DFT results

compound  symmetry  case  method  assured density-of-states mass of the holes by G0W0 [mₑ]  complexity factor of the holes by G0W0  assured complexity factor of the holes by G0W0
Ra6Zr2Ti3SnO18  P-3m1  start: r²SCAN, carriers: holes  G0W0 from r²SCAN  1.53  1.8  1.8